Computed values

Ga3Al5N7P (No. 156) by PET-OMat-S (machine-learned potential) => heat of formation -0.95 eV atom⁻¹
Ta2AlSe2 (R-3m) by optB88-vdW (remark: doubtful: it includes the strain energy of another functional's geometry) => heat of formation -0.35 eV atom⁻¹
Ag2HgSnS2Te2 (No. 5) by GGA-PBEsol => heat of formation -0.16 eV atom⁻¹
ZnGeO3 (No. 11) by SCAN+rVV10 (remark: doubtful: it includes the strain energy of another functional's geometry) => heat of formation -1.76 eV atom⁻¹
Ti4Si2CN (No. 164) by HSE06 hybrid DFT => heat of formation -1.11 eV atom⁻¹
Mg3Y2Co2 (No. 65) by r²SCAN+rVV10 (remark: doubtful: it includes the strain energy of another functional's geometry) => heat of formation -0.04 eV atom⁻¹
HfZr2PdNi3As4 (Pm) by BEEF-vdW (remark: doubtful: it includes the strain energy of another functional's geometry) => heat of formation -0.74 eV atom⁻¹
CaSc2FeO6 (R-3) by HSE06 hybrid DFT => heat of formation -2.74 eV atom⁻¹